DFT results

According to PBEsol, the W adatom on the Si-terminated (101) surface of C11b WSi₂ (unreconstructed surface, lowest-energy termination) (remark: the same calculation in r2SCAN missed its lab check on pure metals' adatoms; a lower path may exist; this ideal face wouldn't be stable in equilibrium; may not be converged with the cell's size) has a diffusion activation energy normal to [010], including the defect formation energy, for the stoichiometric crystal at 300 °C of 4.20 eV.
According to RPBE, a vacant Mo site in molybdenum disilicide (I4/mmm) (remark: the same calculation in r2SCAN missed its lab check on diffusion in compounds; a lower path may exist; uses lower magnetic states in which it wasn't relaxed; may not be converged with the cell's size) has a Q⊥c (formation plus migration), stoichiometric crystal at 300 °C of 7.42 eV and an Ea of diffusion along [001], formation energy included, stoichiometric material at 300 °C of 9.06 eV.